Calculated properties

DLPNO-CCSD(T)/CBS//B3LYP-D4 plus ωB97M-V/SMD solvation gives the aqueous-phase reaction of H2O with Si(SiH₃)F₂-SiH₃ (Si cluster model) that breaks the Si-Si bond (model with 4 extra explicit waters, reacting associatively in pure water) (remark: this method missed its lab check) a Gibbs energy of the reactant complex relative to the separated reactants (25 °C) of 29.8 kJ/mol, a Gibbs energy of the first transition state relative to the separated reactants (Si-O forms and H transfer, 25 °C) of 52.9 kJ/mol, a Gibbs energy of the intermediate relative to the separated reactants (adduct, 25 °C) of 42.2 kJ/mol, a Gibbs energy of the second transition state relative to the separated reactants (Si-Si breaks and H transfer, 25 °C) of 89.4 kJ/mol and a Gibbs energy of the product complex relative to the separated reactants (25 °C) of -96.8 kJ/mol.
PBE0-D3(BJ)/SMD//B3LYP-D4 predicts that the acid attack by aqueous H₃O⁺ on GeH₃-OH that hydrolyzes its Ge-O bond (explicit solvation by 3 further H2O, 1 mol dm⁻³ etchant, by an associative mechanism) (remark: this method missed its lab check) has a Gibbs energy of the reactant complex relative to the separated reactants (25 °C) of 17.0 kJ/mol, a Gibbs energy of the first transition state relative to the separated reactants (Ge-O forms and H transfer, 25 °C) of 29.4 kJ/mol, a Gibbs energy of the intermediate relative to the separated reactants (adduct, 25 °C) of 26.6 kJ/mol, a Gibbs energy of the second transition state relative to the separated reactants (Ge-O breaks and H transfer, 25 °C) of 32.1 kJ/mol and a Gibbs energy of the product complex relative to the separated reactants (25 °C) of 17.3 kJ/mol.
ωB97M-V/C-PCM//B3LYP-D4 gives the HO₂⁻-mediated cleavage of the Si-N bond of the silicon nitride cluster model Si(NH₂)(OH)₂-NHSiH₃ in water, the O-O bond of HO₂⁻ staying intact (explicit solvation by 3 further H2O, 1 mol dm⁻³ etchant, by an associative mechanism) (remark: this method missed its lab check) a Gibbs energy of the reactant complex relative to the separated reactants (25 °C) of -4.8 kJ/mol, a Gibbs energy of the first transition state relative to the separated reactants (Si-O forms, 25 °C) of 28.9 kJ/mol, a Gibbs energy of the first intermediate relative to the separated reactants (adduct, 25 °C) of 9.4 kJ/mol, a Gibbs energy of the second transition state relative to the separated reactants (H transfer, 25 °C) of 38.4 kJ/mol, a Gibbs energy of the second intermediate relative to the separated reactants (adduct, 25 °C) of 31.4 kJ/mol and a Gibbs energy of the third transition state relative to the separated reactants (Si-N breaks, 25 °C) of 29.1 kJ/mol.
r²SCAN-D4/SMD//B3LYP-D4 gives F⁻ attack on SiH₂(OSiH₃)–OSiH₃ (molecular model of hydrogen silsesquioxane) in water with cleavage of the Si–O bond (explicit solvation by 3 further H2O, 1 mol dm⁻³ etchant, by an associative mechanism) (remark: this method missed its lab check) a Gibbs energy of the reactant complex relative to the separated reactants (25 °C) of 24.0 kJ/mol, a Gibbs energy of the intermediate relative to the separated reactants (adduct, 25 °C) of 21.2 kJ/mol and a Gibbs energy of the product complex relative to the separated reactants (25 °C) of 29.5 kJ/mol.
r²SCAN-D4/SMD//B3LYP-D4 predicts that Ge–Si bond cleavage in GeH₂(SiH₃)-SiH₃ (a cluster model of SiGe) by OH⁻ in aqueous solution (4 more waters included explicitly, 1 mol dm⁻³ etchant, proceeds directly with no adduct) (remark: this method missed its lab check) has a Gibbs energy of the reactant complex relative to the separated reactants (25 °C) of 28.7 kJ/mol, a Gibbs energy of the intermediate relative to the separated reactants (with the bond broken and a new group on the center, 25 °C) of 108.3 kJ/mol, a Gibbs energy of the second transition state relative to the separated reactants (H transfer, 25 °C) of 109.6 kJ/mol and a Gibbs energy of the product complex relative to the separated reactants (25 °C) of 25.6 kJ/mol.
LC-ωPBE-D3(BJ)/SMD//B3LYP-D4 gives the oxidation of the In–N bond in the InN cluster model In(OH)₂(H₂O)-NH₂ by Br₂ in aqueous solution (3 additional explicit water molecules, 1 M etchant, stepwise oxidation) (remark: this method missed its lab check; includes the metal's uptake of water; the metal may hold too few waters) a Gibbs energy of the reactant complex relative to the separated reactants (25 °C) of 25.3 kJ/mol, a Gibbs energy of the first intermediate relative to the separated reactants (with the bond whole and no new group other than water on the metal, 25 °C) of 1.3 kJ/mol, a Gibbs energy of the third transition state relative to the separated reactants (In-Br forms and In-O breaks, 25 °C) of 1.2 kJ/mol and a Gibbs energy of the fourth transition state relative to the separated reactants (In-N breaks, 25 °C) of -14.8 kJ/mol.
ωB97M-V/C-PCM//B3LYP-D4 predicts that Si–O bond cleavage in SiF₃-OSi(OH)₃ (a cluster model of SiO₂) by HF₂⁻ in aqueous solution (+1 explicit H2O, [etchant] = 1 M, associative route) (remark: this method missed its lab check; with so few waters the separated reactants lie too high, so the etchant seems too reactive) has a Gibbs energy of the reactant complex relative to the separated reactants (25 °C) of 3.0 kJ/mol, a Gibbs energy of the first transition state relative to the separated reactants (Si-F forms, 25 °C) of 5.2 kJ/mol, a Gibbs energy of the first intermediate relative to the separated reactants (adduct, 25 °C) of -27.8 kJ/mol, a Gibbs energy of the second transition state relative to the separated reactants (Si-F forms and H transfer, 25 °C) of -0.4 kJ/mol, a Gibbs energy of the second intermediate relative to the separated reactants (adduct, 25 °C) of 0.8 kJ/mol and a Gibbs energy of the third transition state relative to the separated reactants (H transfer, 25 °C) of 17.6 kJ/mol.
ωB97M-V/SMD//B3LYP-D4 predicts that Ti–O bond cleavage in Ti(OH)₂F-OTi(OH)₃ (a cluster model of TiO₂) by HF together with H₃O⁺ in aqueous solution (3 more waters included explicitly, 1 mol dm⁻³ etchant with its components already associated, metal first takes up the new ligand) (remark: this method missed its lab check; includes the metal's uptake of water; the metal may hold too few waters; forms with a further bridge, which can be much lower, were left out) has a Gibbs energy of the reactant complex relative to the separated reactants (25 °C) of -53.1 kJ/mol, a Gibbs energy of the first transition state relative to the separated reactants (Ti-F forms and H transfer, 25 °C) of -24.7 kJ/mol, a Gibbs energy of the intermediate relative to the separated reactants (with the bond whole and a new group other than water on the metal, 25 °C) of -94.6 kJ/mol, a Gibbs energy of the second transition state relative to the separated reactants (Ti-O breaks, 25 °C) of -40.4 kJ/mol and a Gibbs energy of the product complex relative to the separated reactants (25 °C) of -60.1 kJ/mol.
r²SCAN-D4/SMD//B3LYP-D4 gives the GeH₂(GeH₃)-GeH₃ + H₂O₂ reaction in water (Ge–Ge bond oxidation, Ge cluster model) (extra explicit H2O: 2, etchant: 1 mol/L, mechanism: one-step oxidation) (remark: this method missed its lab check) a Gibbs energy of the reactant complex relative to the separated reactants (25 °C) of 26.6 kJ/mol, a Gibbs energy of the transition state relative to the separated reactants (2 Ge-O bonds form, Ge-Ge breaks and O-O breaks, 25 °C) of 138.8 kJ/mol and a Gibbs energy of the product complex relative to the separated reactants (25 °C) of -325.3 kJ/mol.
PBE0-D3(BJ)/SMD//B3LYP-D4 gives aqueous Si-N scission with HF as the etching species (SiF₃-N(CH₃)₂ cluster for SiCN) (explicit solvation by 3 further H2O, 1 mol dm⁻³ etchant, by an associative mechanism) (remark: this method missed its lab check) a Gibbs energy of the reactant complex relative to the separated reactants (25 °C) of 29.3 kJ/mol, a Gibbs energy of the first transition state relative to the separated reactants (Si-F forms and H transfer, 25 °C) of 51.3 kJ/mol, a Gibbs energy of the first intermediate relative to the separated reactants (adduct, 25 °C) of 16.3 kJ/mol, a Gibbs energy of the second intermediate relative to the separated reactants (adduct, 25 °C) of -55.6 kJ/mol, a Gibbs energy of the third transition state relative to the separated reactants (Si-O forms, 25 °C) of -39.4 kJ/mol and a Gibbs energy of the third intermediate relative to the separated reactants (adduct, 25 °C) of -70.2 kJ/mol.
r²SCAN-D4/SMD//B3LYP-D4 predicts that aqueous-phase oxidation of the Ge-Ge bond of GeH(OH)₂-GeH₃ (Ge cluster model) by H₂O₂ + HF (+3 explicit H2O, [preassociated etchant] = 1 M, stepwise oxidation) (remark: this method missed its lab check) has a Gibbs energy of the reactant complex relative to the separated reactants (25 °C) of 17.1 kJ/mol, a Gibbs energy of the first transition state relative to the separated reactants (Ge-O forms and H transfer, 25 °C) of 91.7 kJ/mol, a Gibbs energy of the first intermediate relative to the separated reactants (adduct, 25 °C) of 36.9 kJ/mol, a Gibbs energy of the second transition state relative to the separated reactants (Ge-F forms, 25 °C) of 77.5 kJ/mol, a Gibbs energy of the second intermediate relative to the separated reactants (adduct, 25 °C) of 60.5 kJ/mol and a Gibbs energy of the third transition state relative to the separated reactants (Ge-O forms, Ge-Ge breaks, O-O breaks and 2 H transfers, 25 °C) of 65.7 kJ/mol.
LC-ωPBE-D3(BJ)/SMD//B3LYP-D4 gives the aqueous cleavage of the Si-H bond of Si-H at a corner of a ten-atom cage cut from silicon and capped with H, as on a (111) face (a cluster model of silicon) by OH⁻ with N(CH3)4⁺ (3 further explicit waters, etchant at 1 mol/L, its parts already together, associative path) (remark: this method missed its lab check) a Gibbs energy of the reactant complex relative to the separated reactants (25 °C) of 21.4 kJ/mol, a Gibbs energy of the first transition state relative to the separated reactants (Si-O forms, 25 °C) of 58.2 kJ/mol, a Gibbs energy of the first intermediate relative to the separated reactants (adduct, 25 °C) of 35.6 kJ/mol, a Gibbs energy of the second transition state relative to the separated reactants (Si-H breaks, 25 °C) of 76.9 kJ/mol, a Gibbs energy of the second intermediate relative to the separated reactants (with the bond broken and a new group on the center, 25 °C) of 57.6 kJ/mol and a Gibbs energy of the product complex relative to the separated reactants (25 °C) of -60.5 kJ/mol.
DLPNO-CCSD(T)/CBS//B3LYP-D4 plus ωB97M-V/SMD solvation gives the water-phase oxidation of Si-H in SiH(NH₂)₂-H, a model cluster for hydrogen-rich nitride or for polysilazane, by H₂O₂ (3 additional explicit water molecules, 1 M etchant, stepwise oxidation) (remark: this method missed its lab check) a Gibbs energy of the reactant complex relative to the separated reactants (25 °C) of 23.9 kJ/mol, a Gibbs energy of the first transition state relative to the separated reactants (Si-O forms and 2 H transfers, 25 °C) of 76.6 kJ/mol, a Gibbs energy of the first intermediate relative to the separated reactants (adduct, 25 °C) of 61.2 kJ/mol, a Gibbs energy of the second intermediate relative to the separated reactants (adduct, 25 °C) of -4.4 kJ/mol, a Gibbs energy of the third transition state relative to the separated reactants (Si-O forms and H transfer, 25 °C) of 50.4 kJ/mol and a Gibbs energy of the third intermediate relative to the separated reactants (adduct, 25 °C) of 29.4 kJ/mol.
ωB97M-V/SMD//B3LYP-D4 gives oxidation of the Si-H bond of SiH(GeH₃)₂-H (SiGe cluster model) by H₂O₂(aq) with F⁻(aq) (+3 explicit H2O, [preassociated etchant] = 1 M, stepwise oxidation) (remark: this method missed its lab check) a Gibbs energy of the reactant complex relative to the separated reactants (25 °C) of 21.5 kJ/mol, a Gibbs energy of the first transition state relative to the separated reactants (Si-O forms and 2 H transfers, 25 °C) of 80.4 kJ/mol, a Gibbs energy of the intermediate relative to the separated reactants (adduct, 25 °C) of 72.0 kJ/mol, a Gibbs energy of the second transition state relative to the separated reactants (H-O forms, Si-H breaks, O-O breaks and H transfer, 25 °C) of 132.0 kJ/mol and a Gibbs energy of the product complex relative to the separated reactants (25 °C) of -389.8 kJ/mol.
LC-ωPBE-D3(BJ)/SMD//B3LYP-D4 predicts that the aqueous cleavage of the Si-N bond of SiF3-NHSiH3 (a cluster model of silicon nitride) by H3PO4 with H3O⁺ (3 further explicit waters, etchant at 1 mol/L, its parts already together, associative path) (remark: this method missed its lab check) has a Gibbs energy of the reactant complex relative to the separated reactants (25 °C) of 37.0 kJ/mol, a Gibbs energy of the first intermediate relative to the separated reactants (adduct, 25 °C) of 21.1 kJ/mol, a Gibbs energy of the second transition state relative to the separated reactants (H transfer, 25 °C) of 32.6 kJ/mol, a Gibbs energy of the second intermediate relative to the separated reactants (adduct, 25 °C) of -9.1 kJ/mol, a Gibbs energy of the third transition state relative to the separated reactants (Si-O forms and H transfer, 25 °C) of 1.2 kJ/mol and a Gibbs energy of the third intermediate relative to the separated reactants (adduct, 25 °C) of -36.5 kJ/mol.
LC-ωPBE-D3(BJ)/SMD//B3LYP-D4 gives GeH(OH)₂-GeH₃ + HF + H₃O⁺ in water, Ge-Ge bond cleavage (cluster model of germanium) (microsolvated by 3 additional H2O, c(preassociated etchant) = 1 mol/L, associative path) (remark: this method missed its lab check) a Gibbs energy of the reactant complex relative to the separated reactants (25 °C) of 9.5 kJ/mol, a Gibbs energy of the first intermediate relative to the separated reactants (adduct, 25 °C) of 72.8 kJ/mol, a Gibbs energy of the second transition state relative to the separated reactants (Ge-Ge breaks, 25 °C) of 176.8 kJ/mol, a Gibbs energy of the second intermediate relative to the separated reactants (with the bond broken and a new group on the center, 25 °C) of 169.9 kJ/mol, a Gibbs energy of the third transition state relative to the separated reactants (2 H transfers, 25 °C) of 163.8 kJ/mol and a Gibbs energy of the product complex relative to the separated reactants (25 °C) of 7.5 kJ/mol.
ωB97M-V/SMD//B3LYP-D4 predicts that neutral Ge–O bond hydrolysis in Ge(OH)₃–OGe(OH)₃ (GeO₂ cluster model) in water (model with 2 extra explicit waters, reacting associatively in pure water) (remark: this method missed its lab check) has a Gibbs energy of the reactant complex relative to the separated reactants (25 °C) of 6.7 kJ/mol, a Gibbs energy of the first transition state relative to the separated reactants (Ge-O forms, 25 °C) of 29.6 kJ/mol, a Gibbs energy of the first intermediate relative to the separated reactants (adduct, 25 °C) of 25.0 kJ/mol, a Gibbs energy of the second intermediate relative to the separated reactants (adduct, 25 °C) of 59.5 kJ/mol and a Gibbs energy of the product complex relative to the separated reactants (25 °C) of 10.7 kJ/mol.
ωB97M-V/C-PCM//B3LYP-D4 gives the aqueous cleavage of the Si-O bond of Si(OSiH3)2(O⁻)-OSiH3 (a cluster model of SiO2 in an alkali) by water (model with 3 extra explicit waters, reacting associatively in pure water) (remark: this method missed its lab check) a Gibbs energy of the reactant complex relative to the separated reactants (25 °C) of -26.1 kJ/mol, a Gibbs energy of the first transition state relative to the separated reactants (Si-O forms and H transfer, 25 °C) of 40.2 kJ/mol, a Gibbs energy of the intermediate relative to the separated reactants (adduct, 25 °C) of -7.1 kJ/mol, a Gibbs energy of the second transition state relative to the separated reactants (Si-O breaks, 25 °C) of 21.8 kJ/mol and a Gibbs energy of the product complex relative to the separated reactants (25 °C) of -17.2 kJ/mol.
r²SCAN-D4/SMD//B3LYP-D4 predicts that the wet chemical oxidation of the Si-Si bond of SiH(SiH₃)(OH)-SiH₃ (Si cluster model) with aqueous H₂SO₅ (+3 explicit H2O, [preassociated etchant] = 1 M, stepwise oxidation) (remark: this method missed its lab check) has a Gibbs energy of the reactant complex relative to the separated reactants (25 °C) of 15.0 kJ/mol, a Gibbs energy of the first transition state relative to the separated reactants (Si-O forms and H transfer, 25 °C) of 58.2 kJ/mol, a Gibbs energy of the intermediate relative to the separated reactants (adduct, 25 °C) of 39.4 kJ/mol, a Gibbs energy of the second transition state relative to the separated reactants (2 Si-O bonds form, Si-Si breaks, O-O breaks and H transfer, 25 °C) of 47.4 kJ/mol and a Gibbs energy of the product complex relative to the separated reactants (25 °C) of -502.0 kJ/mol.
r²SCAN-D4/SMD//B3LYP-D4 gives the aqueous cleavage of the Ge-O bond of Ge(SiH₃)₃-OH (a cluster model of SiGe) by OH⁻ (explicit solvation by 3 further H2O, 1 mol dm⁻³ etchant, by an associative mechanism) (remark: this method missed its lab check) a Gibbs energy of the reactant complex relative to the separated reactants (25 °C) of 1.5 kJ/mol, a Gibbs energy of the first transition state relative to the separated reactants (Ge-O forms and H transfer, 25 °C) of 25.5 kJ/mol, a Gibbs energy of the intermediate relative to the separated reactants (adduct, 25 °C) of 26.3 kJ/mol, a Gibbs energy of the second transition state relative to the separated reactants (Ge-O breaks and H transfer, 25 °C) of 24.4 kJ/mol and a Gibbs energy of the product complex relative to the separated reactants (25 °C) of 0.1 kJ/mol.
r²SCAN-D4/SMD//B3LYP-D4 gives the Ge-H bond cleavage of cluster Ge(GeH₃)₃-H (Ge model) by H2O(aq) helped by H₃PO₄ (3 more waters included explicitly, 1 mol dm⁻³ etchant, proceeds directly with no adduct) (remark: this method missed its lab check) a Gibbs energy of the reactant complex relative to the separated reactants (25 °C) of 27.2 kJ/mol, a Gibbs energy of the transition state relative to the separated reactants (Ge-O forms, Ge-H breaks and 3 H transfers, 25 °C) of 142.9 kJ/mol and a Gibbs energy of the product complex relative to the separated reactants (25 °C) of 28.0 kJ/mol.
LC-ωPBE-D3(BJ)/SMD//B3LYP-D4 gives F⁻-induced Ge-Ge bond breaking in Ge(GeH₃)(OH)₂-GeH₃ (a germanium cluster model) in water (+1 explicit H2O, [etchant] = 1 M, associative route) (remark: this method missed its lab check; with so few waters the separated reactants lie too high, so the etchant seems too reactive) a Gibbs energy of the reactant complex relative to the separated reactants (25 °C) of 1.7 kJ/mol, a Gibbs energy of the first transition state relative to the separated reactants (Ge-F forms, 25 °C) of 28.0 kJ/mol, a Gibbs energy of the first intermediate relative to the separated reactants (adduct, 25 °C) of 17.5 kJ/mol, a Gibbs energy of the second transition state relative to the separated reactants (Ge-Ge breaks, 25 °C) of 85.3 kJ/mol, a Gibbs energy of the second intermediate relative to the separated reactants (with the bond broken and a new group on the center, 25 °C) of 79.4 kJ/mol and a Gibbs energy of the third transition state relative to the separated reactants (H transfer, 25 °C) of 93.1 kJ/mol.
LC-ωPBE-D3(BJ)/SMD//B3LYP-D4 predicts that the aqueous cleavage of the Si-N bond of Si(OH)3-NHSiH3 (a cluster model of silicon nitride) by OH⁻ (1 further explicit water, etchant at 1 mol/L, associative path) (remark: this method missed its lab check; with so few waters the separated reactants lie too high, so the etchant seems too reactive) has a Gibbs energy of the reactant complex relative to the separated reactants (25 °C) of -20.5 kJ/mol, a Gibbs energy of the first transition state relative to the separated reactants (Si-O forms and H transfer, 25 °C) of 31.8 kJ/mol, a Gibbs energy of the first intermediate relative to the separated reactants (adduct, 25 °C) of -9.6 kJ/mol, a Gibbs energy of the second transition state relative to the separated reactants (H transfer, 25 °C) of 27.8 kJ/mol, a Gibbs energy of the second intermediate relative to the separated reactants (adduct, 25 °C) of 26.4 kJ/mol and a Gibbs energy of the product complex relative to the separated reactants (25 °C) of -45.0 kJ/mol.
PBE0-D3(BJ)/SMD//B3LYP-D4 predicts that the aqueous cleavage of the Ga-N bond of GaCl2(H2O)-NH2 (a cluster model of GaN) by acid hydrolysis with H3O⁺ (3 further explicit waters, etchant at 1 mol/L, hydrolysis) (remark: this method missed its lab check; includes the metal's uptake of water; the metal may hold too few waters) has a Gibbs energy of the reactant complex relative to the separated reactants (25 °C) of 21.8 kJ/mol.
PBE0-D3(BJ)/SMD//B3LYP-D4 gives the aqueous cleavage of the Si-O bond of Si(C6H5)(OH)2-OSiH3 (a cluster model of a low-k film or a silane's monolayer) by acid hydrolysis with H3O⁺ (3 further explicit waters, etchant at 1 mol/L, associative path) (remark: this method missed its lab check; probably too high, as the hydronium must stay beside the bond) a Gibbs energy of the reactant complex relative to the separated reactants (25 °C) of 23.4 kJ/mol, a Gibbs energy of the first transition state relative to the separated reactants (Si-O forms and H transfer, 25 °C) of 80.4 kJ/mol, a Gibbs energy of the intermediate relative to the separated reactants (adduct, 25 °C) of 78.2 kJ/mol, a Gibbs energy of the second transition state relative to the separated reactants (Si-O breaks and H transfer, 25 °C) of 76.3 kJ/mol and a Gibbs energy of the product complex relative to the separated reactants (25 °C) of 43.6 kJ/mol.
DLPNO-CCSD(T)/CBS//B3LYP-D4 plus ωB97M-V/SMD solvation predicts that Si-Si scission by HF(aq) (Si model cluster: SiF₃-SiH₂F) (explicit solvation by 3 further H2O, 1 mol dm⁻³ etchant, by an associative mechanism) (remark: this method missed its lab check) has a Gibbs energy of the reactant complex relative to the separated reactants (25 °C) of 13.0 kJ/mol, a Gibbs energy of the first transition state relative to the separated reactants (Si-F forms, Si-O forms and H transfer, 25 °C) of 49.8 kJ/mol, a Gibbs energy of the intermediate relative to the separated reactants (adduct, 25 °C) of 35.7 kJ/mol, a Gibbs energy of the second transition state relative to the separated reactants (Si-Si breaks and H transfer, 25 °C) of 111.3 kJ/mol and a Gibbs energy of the product complex relative to the separated reactants (25 °C) of -122.8 kJ/mol.
LC-ωPBE-D3(BJ)/SMD//B3LYP-D4 gives the aqueous cleavage of the Si-N bond of Si(NHSiH3)(NH2)2-NHSiH3 (a cluster model of silicon nitride) by F⁻ with NH4⁺ (3 further explicit waters, etchant at 1 mol/L, its parts already together, associative path) (remark: this method missed its lab check) a Gibbs energy of the reactant complex relative to the separated reactants (25 °C) of 19.3 kJ/mol, a Gibbs energy of the first transition state relative to the separated reactants (Si-F forms, 25 °C) of 48.7 kJ/mol, a Gibbs energy of the first intermediate relative to the separated reactants (adduct, 25 °C) of 41.8 kJ/mol, a Gibbs energy of the second transition state relative to the separated reactants (H transfer, 25 °C) of 42.1 kJ/mol, a Gibbs energy of the second intermediate relative to the separated reactants (adduct, 25 °C) of 25.9 kJ/mol and a Gibbs energy of the third transition state relative to the separated reactants (Si-N breaks, 25 °C) of 40.8 kJ/mol.
LC-ωPBE-D3(BJ)/SMD//B3LYP-D4 gives the oxidative attack of HO₂⁻ on the Si–Si bond of the Si(OH)₃–SiH₂F cluster model of Si in water (3 additional explicit water molecules, 1 M etchant, stepwise oxidation) (remark: this method missed its lab check) a Gibbs energy of the reactant complex relative to the separated reactants (25 °C) of -12.5 kJ/mol, a Gibbs energy of the first transition state relative to the separated reactants (Si-O forms and H transfer, 25 °C) of -5.6 kJ/mol, a Gibbs energy of the intermediate relative to the separated reactants (with the bond whole, 25 °C) of -38.9 kJ/mol, a Gibbs energy of the second transition state relative to the separated reactants (Si-O forms, Si-Si breaks, O-O breaks and 3 H transfers, 25 °C) of 10.6 kJ/mol and a Gibbs energy of the product complex relative to the separated reactants (25 °C) of -600.0 kJ/mol.
PBE0-D3(BJ)/SMD//B3LYP-D4 gives the aqueous cleavage of the Si-N bond of Si(NH2)3-NH2 (a cluster model of silicon nitride) by acid hydrolysis with H3O⁺ (6 further explicit waters, etchant at 1 mol/L, associative path) (remark: this method missed its lab check) a Gibbs energy of the reactant complex relative to the separated reactants (25 °C) of -33.0 kJ/mol, a Gibbs energy of the first transition state relative to the separated reactants (Si-O forms, 25 °C) of -12.1 kJ/mol, a Gibbs energy of the first intermediate relative to the separated reactants (adduct, 25 °C) of -34.7 kJ/mol, a Gibbs energy of the second intermediate relative to the separated reactants (adduct, 25 °C) of -23.9 kJ/mol, a Gibbs energy of the third intermediate relative to the separated reactants (adduct, 25 °C) of -92.1 kJ/mol and a Gibbs energy of the fourth transition state relative to the separated reactants (Si-N breaks, 25 °C) of -53.8 kJ/mol.
r²SCAN-D4/SMD//B3LYP-D4 gives the oxidation of the Si-C bond in Si(OH)F₂-CH₃ (a low-k organosilicate cluster model) by peroxyacetic acid in aqueous solution (3 additional explicit water molecules, 1 M etchant, stepwise oxidation) (remark: this method missed its lab check) a Gibbs energy of the reactant complex relative to the separated reactants (25 °C) of 16.8 kJ/mol, a Gibbs energy of the first transition state relative to the separated reactants (2 Si-O bonds form and 3 H transfers, 25 °C) of 85.5 kJ/mol, a Gibbs energy of the intermediate relative to the separated reactants (adduct, 25 °C) of 48.0 kJ/mol, a Gibbs energy of the second transition state relative to the separated reactants (C-O forms, Si-C breaks and O-O breaks, 25 °C) of 78.6 kJ/mol and a Gibbs energy of the product complex relative to the separated reactants (25 °C) of -312.8 kJ/mol.
LC-ωPBE-D3(BJ)/SMD//B3LYP-D4 gives the aqueous cleavage of the Si-Ge bond of Si(OH)-Ge at a corner of a ten-atom cage cut from silicon and capped with H, as on a (111) face, with Si elsewhere (a cluster model of SiGe) by OH⁻ (3 more waters included explicitly, 1 mol dm⁻³ etchant, proceeds directly with no adduct) (remark: this method missed its lab check) a Gibbs energy of the reactant complex relative to the separated reactants (25 °C) of -13.7 kJ/mol, a Gibbs energy of the first transition state relative to the separated reactants (Si-O forms, Si-Ge breaks and H transfer, 25 °C) of 51.5 kJ/mol, a Gibbs energy of the intermediate relative to the separated reactants (with the bond broken and a new group on the center, 25 °C) of 7.0 kJ/mol, a Gibbs energy of the second transition state relative to the separated reactants (H transfer, 25 °C) of 24.3 kJ/mol and a Gibbs energy of the product complex relative to the separated reactants (25 °C) of -52.6 kJ/mol.
ωB97M-V/C-PCM//B3LYP-D4 gives the aqueous cleavage of the Sn-O bond of Sn(OH)3-OZn(OH)(H2O)2 (a cluster model of an oxide of In, Ga, Zn or Sn, such as IGZO or ITO) by HF with H3O⁺ (3 further explicit waters, etchant at 1 mol/L, its parts already together, a path on which the metal first binds the new group) (remark: this method missed its lab check; includes the metal's uptake of water; the metal may hold too few waters; forms with a further bridge, which can be much lower, were left out) a Gibbs energy of the reactant complex relative to the separated reactants (25 °C) of -182.3 kJ/mol, a Gibbs energy of the first transition state relative to the separated reactants (Sn-F forms, 25 °C) of -155.4 kJ/mol and a Gibbs energy of the second intermediate relative to the separated reactants (with the bond whole and a new group other than water on the metal, 25 °C) of -180.6 kJ/mol.